Calculated properties

an isolated Ag adatom on Cu(110) under 3% biaxial tensile strain was studied in RPBE (remark: not checked against measurements), where its adatom migration barrier for hopping in the most favorable direction equals 0.214 eV, its surface migration energy by the hopping mechanism, second easiest direction equals 0.758 eV and its exchange-mechanism migration barrier of the adatom at the surface equals 0.442 eV.